First-principles data

Task: estimate the DFT-r2SCAN result for the niobium tungsten vanadium carbide Nb2WVC4 (No. 8).
Answer: electron-phonon coupling constant λ 0.750 and electrons' mean free path at 300 K 2.052 nm

Task: estimate the DFT-PBEsol result for intermetallic Ba2In3Sn (No. 8) (at the lattice parameters of Sr2In3Sn).
Answer: electron-phonon coupling constant λ 0.533 and electrons' mean free path at 300 K 4.329 nm

Q: What does DFT-r2SCAN give for TiVGe2Si2 (No. 22) (at the lattice parameters of TiNbGe2Si2)?
A: The electron-phonon coupling constant λ is 0.291 and the electrons' mean free path at 300 K is 10.05 nm.

Task: estimate the DFT-PBEsol result for the strontium zinc silicide Sr2ZnSi (No. 38) (remark: doubtful).
Answer: electron-phonon coupling constant λ 0.374 and electrons' mean free path at 300 K 3.487 nm

Task: estimate the DFT-PBEsol result for intermetallic Ta3Ru (No. 223) (at the lattice parameters of Mo3Ru).
Answer: electron-phonon coupling constant λ 0.387 and electrons' mean free path at 300 K 6.008 nm

Task: estimate the DFT-r2SCAN result for NbMo3CN (Imm2).
Answer: electron-phonon coupling constant λ 0.445 and electrons' mean free path at 300 K 5.286 nm

Q: What does DFT-PBEsol give for ordered Ti0.75Zr0.25 (No. 65) (remark: doubtful)?
A: The electron-phonon coupling constant λ is 1.575 and the electrons' mean free path at 300 K is 1.231 nm.

Task: estimate the DFT-r2SCAN result for Pt2Al (Fm-3m).
Answer: electron-phonon coupling constant λ 0.151 and electrons' mean free path at 300 K 36.41 nm

Task: estimate the DFT-r2SCAN result for intermetallic Ca2PdRh (No. 225) (at the lattice parameters of Ca2PdAu).
Answer: electron-phonon coupling constant λ 0.128 and electrons' mean free path at 300 K 23.86 nm

Q: What does DFT-r2SCAN give for intermetallic V3Ru (No. 71)?
A: The electron-phonon coupling constant λ is 0.323 and the electrons' mean free path at 300 K is 10.32 nm.

Q: What does DFT-PBEsol give for Ge3C (R3m) (-2.25% uniaxial strain along [11-20], other dimensions held)?
A: The electron-phonon coupling constant λ is 0.411 and the electrons' mean free path at 300 K is 6.428 nm.

Task: estimate the DFT-r2SCAN result for intermetallic ScMgAl (No. 74).
Answer: electron-phonon coupling constant λ 0.334 and electrons' mean free path at 300 K 5.982 nm

Q: What does DFT-PBEsol give for NbW2 (Fd-3m) (remark: doubtful: two programs disagree under PBEsol)?
A: The electron-phonon coupling constant λ is 1.304.

Task: estimate the DFT-PBEsol result for CaIr2B2 (Fddd) (on the lattice of SrIr2B2).
Answer: electron-phonon coupling constant λ 0.191 and electrons' mean free path at 300 K 12.22 nm

Q: What does DFT-r2SCAN give for HfTi3CN2 (No. 44)?
A: The electron-phonon coupling constant λ is 0.793 and the electrons' mean free path at 300 K is 2.535 nm.

Task: estimate the DFT-r2SCAN result for intermetallic AuLi2Zn (No. 216).
Answer: electron-phonon coupling constant λ 0.485 and electrons' mean free path at 300 K 9.903 nm